DFT results

B3LYP-D4/C-PCM with no outer waters run on aqueous [Ge(H3SiO4)(OH)3], tetrahedral, singlet, ligand bound by 1 O, protonated at O ×3; ligand, in any protonation state: silicate finished: interatomic distance from Ge to the ligand's O donor atom = 1.760 angstrom, shortest bond distance r(Ge–OH) = 1.767 angstrom, longest Ge–OH bond = 1.774 angstrom